Calculated properties

Fr8HfZrTe8 in Amm2
functional: DFT-HSE06
mixing enthalpy with respect to I-42m Fr4HfTe4 and I-42m Fr4ZrTe4: 0.056 meV per atom